Simulation summary

[DFT-r2SCAN] SrPdIn₄(112) surface [Cmcm], In termination above Pd: isotropic surface stress f (tensile positive) = 0.7 N/m